Simulation summary

According to DFT-PBEsol, Na3SrCa2AsSb2 (space group Amm2) has an average electron effective mass of 0.16 m0.
At the DFT (LDA) level, Ca3La4O9 (space group R32) shows an average electron effective mass of 0.51 m0.
According to DFT-PBEsol, MgY2SiN4 (space group I-42m) has an average electron effective mass of 0.30 m0.
At the DFT (LDA) level, LaInS2 (space group R3m) shows an average electron effective mass of 1.73 m0.
According to vdW-DF-C09, Zr3S2Se4 (space group R3) has an average electron effective mass of 0.54 m0.
At the DFT (LDA) level, SnGe3SeS2Te (space group Pm) shows an average electron effective mass of 1.39 m0.
At the DFT-PBEsol level, SnPtSe4 (space group Imma) (remark: doubtful: the gap is so narrow that the bands may be inverted) shows an average electron effective mass of 0.34 m0.
At the TASK level, Sc2S2Te (space group P-3m1) shows an average electron effective mass of 0.82 m0.
At the DFT-r2SCAN level, LiSnP (space group P3m1) (remark: doubtful) shows an average electron effective mass of 0.48 m0.
According to DFT-r2SCAN, LiTaN2 (space group I-42d) has an average electron effective mass of 0.50 m0.
At the DFT (LDA) level, Al2CS (space group I-42d) shows an average electron effective mass of 0.32 m0.
According to DFT-PBEsol, Pb2LaTaO6 (space group R-3) has an average electron effective mass of 0.46 m0.
According to DFT-r2SCAN, TaNbN2 (space group Pmm2) has an average electron effective mass of 0.49 m0.
At the AK13 level, BaSn3O4 (space group P-62c) shows an average electron effective mass of 0.63 m0.
According to DFT-r2SCAN, RbLi2InCl6 (space group R-3) has an average electron effective mass of 0.89 m0.
According to DFT-HSE06, Pb2HgS2Se (space group P-3m1) has an average electron effective mass of 0.21 m0.
According to TASK, MgCd2Hg3Te6 (space group P3m1) has an average electron effective mass of 0.07 m0.
According to mBEEF, ordered In0.6Al0.4P (space group I-4m2) has an average electron effective mass of 0.19 m0.
At the LDA+U level, PdO2 (palladium dioxide) (space group P-3m1) shows an average electron effective mass of 0.80 m0.
At the DFT-PBEsol level, YLu3O8 (space group Cm) shows an average electron effective mass of 3.66 m0.
At the rMGGAC level, HgHfI6 (space group R-3) shows an average electron effective mass of 0.85 m0.
According to DFT-HSE06, Mg2CdZn2Te5 (space group R3m) has an average electron effective mass of 0.14 m0.
According to DFT-PBEsol, AgMg2AlS4 (space group I-42m) has an average electron effective mass of 0.23 m0.
According to mBJ, AgBO2 (silver metaborate) (space group Cc) has an average electron effective mass of 0.87 m0.
At the DFT-HSE06 level, FrBiF6 (space group R-3) shows an average electron effective mass of 1.06 m0.
At the DFT-r2SCAN level, LaY2LuO6 (space group P3m1) (remark: doubtful) shows an average electron effective mass of 1.74 m0.
According to DFT-r2SCAN, Sr4HfGe3O12 (space group P-1) has an average electron effective mass of 0.39 m0.
According to rSCAN, CsRbLi2BrCl3 (space group Cm) has an average electron effective mass of 0.44 m0.
According to DFT-HSE06, Cd5S2Se2Te (space group I-4m2) has an average electron effective mass of 0.12 m0.
At the optB88-vdW level, Cd2MgBeS2Se2 (space group Pm) shows an average electron effective mass of 0.19 m0.
According to DFT-PBEsol, AgPbCl3 (space group Pm) has an average electron effective mass of 0.78 m0.
According to DFT-PBEsol, InGa2Al2P5 (space group Cm) (remark: doubtful) has an average electron effective mass of 0.36 m0.